Simulation summary

[r2SCAN meta-GGA] Cr2GaC (C2/m): lattice constant a = 5.065 Å, lattice constant b = 2.925 Å, lattice constant c = 6.574 Å, density = 6.551 g/cm³, mean distance to the nearest neighbour = 2.178 Å, β of the conventional cell = 104.8 ° [observed: Cr2GaC (P63/mmc): density 6.81 g/cm³ (theoretical density from lattice parameters)]
[mBJ] Mg4TaVAs6 (Cm): calculated band gap = 0.61 eV
[r2SCAN+rVV10] CaZn2PBr3 (Pm): volume = 26.8 Å³ per atom
[r2SCAN meta-GGA] LuSb2O4Cl (No. 123), +1.6% isotropic strain within the (100) plane: lowest optical phonon at the zone centre (negative if imaginary) = 65.32 cm⁻¹, mean electronic relative permittivity = 5.422, long-wavelength refractive index (mean over directions) = 2.329